{"formula": "PtSSe", "sg": "P-3m1", "case": "P-3m1 order with 12% unlike pairs", "xc": "r2SCAN+D3(BJ)", "remark": "doubtful: it includes the strain energy of another functional's geometry", "total energy with respect to the P3m1 configuration with 25% unlike-atom pairs [meV per atom]": -1.289}
{"formula": "TaSiC2", "sg": "P3m1", "case": "P3m1 order with 38% unlike pairs", "xc": "DFT (r2SCAN)", "remark": "doubtful: it includes the strain energy of another functional's geometry", "total energy with respect to the P3m1 configuration with 25% unlike-atom pairs [meV per atom]": 55.64}
{"formula": "TiSiC2", "sg": "P3m1", "case": "P3m1 order with 12% unlike pairs", "xc": "DFT-PBE", "total energy with respect to the P3m1 configuration with 25% unlike-atom pairs [meV per atom]": -18.25}
{"formula": "SnSiC2", "sg": "P63mc", "case": "P3m1 order with 50% unlike pairs", "xc": "PET-MAD-S 1.6 (machine-learned potential)", "total energy with respect to the P3m1 configuration with 25% unlike-atom pairs [meV per atom]": -6.320}
{"formula": "HfSiC2", "sg": "P3m1", "case": "P3m1 order with 38% unlike pairs", "xc": "MACE-MPA-0 (machine-learned potential)", "total energy with respect to the P3m1 configuration with 25% unlike-atom pairs [meV per atom]": 52.52}
{"formula": "ordered Cd0.5Zn0.5S", "sg": "P63mc", "case": "P3m1 order with 50% unlike pairs", "xc": "PET-MAD-S 1.6 (machine-learned potential)", "total energy with respect to the P3m1 configuration with 25% unlike-atom pairs [meV per atom]": 2.102}
{"formula": "ordered Hg0.5Zn0.5Se", "sg": "P63mc", "case": "P3m1 order with 50% unlike pairs", "xc": "PET-MAD-S 1.6 (machine-learned potential)", "total energy with respect to the P3m1 configuration with 25% unlike-atom pairs [meV per atom]": 0.519}
{"formula": "ordered Ga0.5Al0.5N", "sg": "P3m1", "case": "P3m1 order with 50% unlike pairs", "xc": "SevenNet-0 (machine-learned potential)", "total energy with respect to the P3m1 configuration with 25% unlike-atom pairs [meV per atom]": 1.010}
{"formula": "NbSiC2", "sg": "P63mc", "case": "P3m1 order with 50% unlike pairs", "xc": "PET-OMAD-S (machine-learned potential)", "total energy with respect to the P3m1 configuration with 25% unlike-atom pairs [meV per atom]": 74.93}
{"formula": "ordered Mg0.5Zn0.5O", "sg": "P3m1", "case": "P3m1 order with 38% unlike pairs", "xc": "DFT-PBEsol", "total energy with respect to the P3m1 configuration with 25% unlike-atom pairs [meV per atom]": -2.197}
{"formula": "ordered In0.5Ga0.5N", "sg": "P3m1", "case": "P3m1 order with 50% unlike pairs", "xc": "MACE-MPA-0+D3(BJ) (machine-learned potential)", "total energy with respect to the P3m1 configuration with 25% unlike-atom pairs [meV per atom]": -6.930}